DFT results

## exit-channel complex of the gas-phase WBr5 + AlCl3 → WBr4Cl + AlBrCl2 ligand exchange, spin-1/2 state
PW6B95-D3(BJ)//ωB97X-D3(BJ) results
remark: not checked against measurements; strong spin-orbit coupling is left out
enthalpy relative to the separated reactants at 298 K: -107.1 kJ mol⁻¹

## Ge dangling bond backed by two Ge atoms and one Si atom near the interface of SiO<sub>2</sub> on Si<sub>0.25</sub>Ge<sub>0.75</sub>(001) at its own lattice constant, 0.5 Å into the Si0.25Ge0.75 from interface 2, total charge 0, reaction: Ge• + HCl → Ge-Cl + H
r2SCAN+rVV10 results
remark: one path at one site in one model; the released atom ends up bonded, not free; more than one step, with one saddle converged; not checked against measurements
TS energy referenced to the separated reactants, neutral dangling bond and gas-phase HCl: 0.45 eV

## m-HfO<sub>2</sub>(001) on a-SiO<sub>2</sub>, O atom (bonded to 3 Si at 1.73 to 1.89 Å; 5.3 Å from the defect's centre; 2.9 Å into the amorphous SiO2 from the interface) at an O vacancy (charge +2; 3.4 Å into the amorphous SiO2 from the interface) in a stack
HSE06 ΔSCF results
remark: atoms' shifts narrowly missed their lab check; one small model of the interface; atoms move off their sites
O 1s core-level shift (CLS) referenced to the same atom in the defect-free cell: 2.95 eV

## 3C-SiC, Si<sub>i</sub> center, 3C polytype, charge +2, spin 1, about C3v symmetry, nucleus: Si with 4 C at 1.81 to 2.00 Å and 1 Si at 2.40 Å, 2.4 Å from the atom with the most spin, mean of 3 alike
r2SCAN on HSE06 geometries results
remark: the ground state is unsure; the cell is far too small for this state
Voronoi spin population of the atom: 0.045 electrons

## tetragonal SrTiO3 (space group I4/mcm), Mo on Ti's site, net spin 2 μB at charge 0 and 3 μB at charge -1
HISS results
remark: the carrier changes its orbital on the way; depends on the cell's size; may include a distortion of the host itself; such barriers missed their lab check, and real ones can be far lower
E<sub>b</sub>,n (classical, CC diagram, q = 0 before capture): 0.02 eV
E<sub>b</sub> (Marcus), electron capture, q = 0: 0.02 eV
Marcus barrier for hole capture in charge state -1: 1.66 eV

## TaN (space group P-62m, #189), vacancy-mediated migration of calcium, substituting for Ta, as a complex with a vacant Ta site
PBEsol on r2SCAN geometries results
remark: the same calculation in r2SCAN missed its lab check; may not be converged with the cell's size
Q at fixed vacancy concentration: 4.31 eV

## Ta diffusion along the Σ13 (31-40)[0001] symmetric tilt grain boundary in hcp Ru
PBEsol results
remark: the same calculation in r2SCAN missed its lab check; may depend on the cell's width
barrier to tantalum migration by an interstitial or interstitialcy mechanism along [0001]: 1.70 eV
barrier to tantalum migration by an interstitial or interstitialcy mechanism along [5-720]: 2.06 eV

## net deposition reaction MoBr<sub>4</sub> (g) + 12 SiH<sub>2</sub>Cl<sub>2</sub> (g) -> MoSi<sub>2</sub> (s) + 8 SiHCl<sub>3</sub> (g) + 2 SiBr<sub>2</sub> (g) + 8 H<sub>2</sub> (g)
RPBE//rev-vdW-DF2 results
remark: this method missed its lab check, putting depositions too far uphill
ΔE<sub>el</sub> for the reaction: -0.66 eV
free energy change of the reaction at 200 °C, 1 bar of each gas: -3.17 eV
free energy change of the reaction at 300 °C, 1 bar of each gas: -3.61 eV
free energy change of the reaction at 400 °C, 1 bar of each gas: -4.07 eV